Calculated properties

CsCl-type ruthenium aluminide, Si atom occupying an Al lattice site (Si_Al)
functional: RPBE
remark: not checked against measurements
one third of the trace of the isotropic elastic dipole tensor, Tr(P)/3 (positive if the defect expands the lattice): -3.0 eV

diamond cubic silicon (Fd-3m), S at a substitutional site (S_Si), in its lowest form at each charge
functional: DD-r2SCAN
isotropic elastic dipole in charge state +1 with the Fermi level at the VBM (positive for lattice expansion): 0.0 eV

rock salt titanium carbide (Fm-3m), Au atom occupying a Ti lattice site (Au_Ti)
functional: r2SCAN
remark: not checked against measurements
one third of the trace of the isotropic elastic dipole tensor, Tr(P)/3 (positive if the defect expands the lattice): 5.3 eV

Nb (Im-3m), Pt on Nb's site
functional: RPBE
remark: the same calculation in PBEsol missed its lab check
one third of the trace of the isotropic elastic dipole tensor, Tr(P)/3 (positive if the defect expands the lattice): -4.5 eV

β-silicon carbide, C vacancy (V_C), in its lowest form at each charge
functional: DD-r2SCAN
remark: not checked against measurements
isotropic elastic dipole in charge state +2 with the Fermi level at the VBM (positive for lattice expansion): -0.6 eV

zinc blende gallium phosphide, P vacancy (V_P), in its lowest form at each charge
functional: r2SCAN
remark: not checked against measurements
isotropic elastic dipole in charge state +3 with the Fermi level at the VBM (positive for lattice expansion): 11.8 eV

cubic zinc sulfide, Ge atom occupying a Zn lattice site (Ge_Zn), in its lowest form at each charge
functional: HSE06
remark: not checked against measurements
isotropic elastic dipole in charge state 0 (positive for lattice expansion): 6.7 eV

β-nickel monoaluminide, Hf atom occupying a Ni lattice site (Hf_Ni)
functional: RPBE
remark: not checked against measurements
one third of the trace of the isotropic elastic dipole tensor, Tr(P)/3 (positive if the defect expands the lattice): 15.7 eV

tantalum (Ta) (Im-3m), Ag at a substitutional site (Ag_Ta)
functional: r2SCAN
remark: the same calculation in PBEsol missed its lab check
one third of the trace of the isotropic elastic dipole tensor, Tr(P)/3 (positive if the defect expands the lattice): -1.5 eV

α-aluminum, Cr at a substitutional site (Cr_Al)
functional: r2SCAN
remark: the same calculation in PBEsol missed its lab check
one third of the trace of the isotropic elastic dipole tensor, Tr(P)/3 (positive if the defect expands the lattice): -1.9 eV

cubic gallium arsenide, Sn atom occupying a Ga lattice site (Sn_Ga), in its lowest form at each charge
functional: DD-r2SCAN
isotropic elastic dipole in charge state +1 with the Fermi level at the VBM (positive for lattice expansion): 5.7 eV

NiSi2 (Fm-3m), Au on Ni's site
functional: PBEsol
remark: not checked against measurements
one third of the trace of the isotropic elastic dipole tensor, Tr(P)/3 (positive if the defect expands the lattice): 14.5 eV

L12 scandium trialuminide, Ag atom occupying a Sc lattice site (Ag_Sc)
functional: PBEsol
remark: not checked against measurements
one third of the trace of the isotropic elastic dipole tensor, Tr(P)/3 (positive if the defect expands the lattice): 0.6 eV

B1 magnesium oxide, Li at an interstitial site (Li_i), in the lowest form on its migration path
functional: r2SCAN
remark: not checked against measurements
isotropic elastic dipole in charge state +1 with the Fermi level at the VBM (positive for lattice expansion): 9.1 eV

diamond-cubic germanium, As–P defect pair (As_Ge–P_Ge), in its lowest form at each charge
functional: DD-r2SCAN
remark: the pair may not be bound
isotropic elastic dipole in charge state +2 with the Fermi level at the VBM (positive for lattice expansion): 0.6 eV

copper (Cu) (Fm-3m), Ge at a substitutional site (Ge_Cu)
functional: r2SCAN
remark: the same calculation in PBEsol missed its lab check
one third of the trace of the isotropic elastic dipole tensor, Tr(P)/3 (positive if the defect expands the lattice): 3.7 eV

beta-Si3N4 (P63/m), O on N's site, in its lowest form at each charge
functional: DD-r2SCAN
remark: not checked against measurements
isotropic elastic dipole in charge state +1 with the Fermi level at the VBM (positive for lattice expansion): -2.1 eV

rock salt titanium nitride (Fm-3m), Zr atom occupying a Ti lattice site (Zr_Ti)
functional: r2SCAN
remark: not checked against measurements
one third of the trace of the isotropic elastic dipole tensor, Tr(P)/3 (positive if the defect expands the lattice): 10.8 eV

cubic tantalum carbide, vanadium atom occupying a Ta lattice site
functional: r2SCAN
remark: not checked against measurements
one third of the trace of the isotropic elastic dipole tensor, Tr(P)/3 (positive if the defect expands the lattice): -5.4 eV

silver (Ag) (Fm-3m), Zr at a substitutional site (Zr_Ag)
functional: r2SCAN
remark: the same calculation in PBEsol missed its lab check
one third of the trace of the isotropic elastic dipole tensor, Tr(P)/3 (positive if the defect expands the lattice): 3.0 eV

fcc platinum, Re at a substitutional site (Re_Pt)
functional: PBEsol
remark: this method missed its lab check
one third of the trace of the isotropic elastic dipole tensor, Tr(P)/3 (positive if the defect expands the lattice): -1.6 eV

rock salt zirconium nitride (Fm-3m), He at an interstitial site (He_i), in the lowest form on its migration path
functional: RPBE
remark: not checked against measurements
one third of the trace of the isotropic elastic dipole tensor, Tr(P)/3 (positive if the defect expands the lattice): 8.5 eV

ZB indium phosphide, Na at an interstitial site (Na_i), in the lowest form on its migration path
functional: PBEsol
remark: the same calculation in r2SCAN missed its lab check
isotropic elastic dipole in charge state +1 with the Fermi level at the VBM (positive for lattice expansion): 7.1 eV

zinc-blende SiGe (F-43m), Os on Si's site, an ordered alloy, in its lowest form at each charge
functional: HSE06
remark: the same atoms are lower as another defect; not checked against measurements
isotropic elastic dipole in charge state 0 (positive for lattice expansion): 0.1 eV

Ni (Fm-3m), P on Ni's site
functional: PBEsol
remark: the same calculation in RPBE missed its lab check
one third of the trace of the isotropic elastic dipole tensor, Tr(P)/3 (positive if the defect expands the lattice): -1.3 eV

alpha-calcium fluoride, H at an interstitial site (H_i), in the lowest form on its migration path
functional: HSE06
remark: a rival form or path lies close; not checked against measurements
isotropic elastic dipole in charge state -1 with the Fermi level at the VBM (positive for lattice expansion): 4.5 eV

rhodium (Rh) (Fm-3m), Ru at a substitutional site (Ru_Rh)
functional: PBEsol
remark: this method missed its lab check
one third of the trace of the isotropic elastic dipole tensor, Tr(P)/3 (positive if the defect expands the lattice): -0.4 eV

fluorite-type cobalt disilicide, Ni atom occupying a Co lattice site (Ni_Co)
functional: RPBE
remark: not checked against measurements
one third of the trace of the isotropic elastic dipole tensor, Tr(P)/3 (positive if the defect expands the lattice): 0.9 eV

cuprite cuprous oxide, N atom occupying an O lattice site (N_O), in its lowest form at each charge
functional: r2SCAN
remark: not checked against measurements
isotropic elastic dipole in charge state -1 with the Fermi level at the VBM (positive for lattice expansion): -1.4 eV

cobalt (Co) (Fm-3m), Ta at a substitutional site (Ta_Co)
functional: PBEsol
remark: the same calculation in RPBE missed its lab check
one third of the trace of the isotropic elastic dipole tensor, Tr(P)/3 (positive if the defect expands the lattice): 7.8 eV

fcc gold, Ir at a substitutional site (Ir_Au)
functional: RPBE
remark: the same calculation in PBEsol missed its lab check
one third of the trace of the isotropic elastic dipole tensor, Tr(P)/3 (positive if the defect expands the lattice): -3.3 eV

cubic diamond (carbon), Ru at a substitutional site (Ru_C), in its lowest form at each charge
functional: r2SCAN
isotropic elastic dipole in charge state 0 (positive for lattice expansion): 34.9 eV